DFT results

low-density a-InGaZnO₄ model with ρ = 5.24 g·cm⁻³, In atom (neighbours O at 2.08, 2.08, 2.23, 2.40 and 2.47 Å; nearest metal Zn at 2.98 Å; 3.77 Å from the defect) at an O vacancy holding one H (charge 0; as H on metal; the missing O was bonded to 2 Ga and 1 Zn; nearest metals Ga at 1.7 Å, Ga at 1.8 Å, Zn at 3.1 Å, Zn at 3.4 Å and In at 3.8 Å) / LAK on r²SCAN geometries (remark: not checked against measurements; a learned potential made the glass; the isotropic part lacks core polarization; this form is never the stable one in HSE06) / a_iso(¹¹⁵In): 811 MHz / smallest-magnitude principal value of the ¹¹⁵In hyperfine tensor: 767 MHz / ¹¹⁵In A-tensor principal value (middle by absolute value): 774 MHz / principal value of A(¹¹⁵In) with the largest magnitude: 891 MHz